CsPmMgTe$_{3}$ (cesium promethium magnesium telluride) in P2$_{1}$/m / r²SCAN+rVV10 / formation enthalpy: -1.46 eV per atom
intermetallic Mg$_{14}$AgIn in P4/mmm / r2SCAN / formation enthalpy: -0.03 eV per atom